DFT results

According to GGA-PBEsol, monoclinic ordered Ba0.5Sr0.5Cd2P2 (C2/m, No. 12) (remark: doubtful) has an average electronic part of the relative permittivity of 12.12 and a polarization-averaged long-wavelength refractive index of 3.481.
At the RPBE level, epsilon-Ag3Sn (100) (Pmmn, No. 59) (9.8 Å thick layer) shows a N(E) within ~0.2 eV of E_F of 0.275 states/eV per atom.
At the SevenNet-0 (machine-learned potential) level, monoclinic Pt3Pd2Ni3Si4 (Pm, No. 6) (remark: doubtful: it relaxed to a cell whose proportions differ from the given one's by over 8%) shows an E_form of -0.63 eV per atom.
According to r²SCAN, B2 KCl (110) (Pm-3m, No. 221) (10.6 Å thick layer) has an average nearest-neighbor distance of 3.233 Å, a height difference between the highest and lowest nuclei in the film of 8.016 Å and a minimum interatomic distance of 3.214 Å.
At the GGA-PBEsol level, the (110) surface of zinc-blende CdSe (F-43m) (10.8 Å film) shows a surface energy σ of 0.35 J/m^2.
At the GGA-PBEsol level, the (10-10) surface of ZrN (P63/mmc) (11.1 Å film) (remark: doubtful: it includes the strain energy of another functional's geometry) shows a surface energy σ of 2.50 J/m^2.
According to PET-OMat-S (machine-learned potential), FeTi2S4 (C2/m) has an atomic volume of 15.4 Å³/atom.
According to PET-OMat-S+D3(BJ) (machine-learned potential), a sheet of CdCl2 (R-3m) (2 layers) has a cleavage energy E_cl of 0.20 J/m^2.
At the GGA-PBEsol level, tungsten substituting for niobium (W_{Nb}) in cubic TaNbCoAl (F-43m, No. 216) (1/8 substitution) shows a N(E) within ~0.4 eV of E_F of 1.208 states/eV per atom, a spin polarization near E_F of -17.84 % and a largest single-site spin moment (m_max) of 0.668 μB.
At the GGA-PBEsol level, zinc substituting for aluminum (Zn_{Al}) in tetragonal CuAlGeSe4 (I-4, No. 82) (1/5 substitution) shows a substitutional energy of 1.18 eV.
At the HSE06@PBE level, SnGeO4 (I-4m2) shows a calculated E_gap of 3.09 eV.
At the GGA-PBE level, neutral interstitial fluorine (F_{i}) in rhombohedral AgCrSe2 (R3m, No. 160) (biaxially strained by +1% in the (0001) plane, supercell of 28 atoms, pure-element chemical potentials) shows a formation energy E_f of -1.44 eV.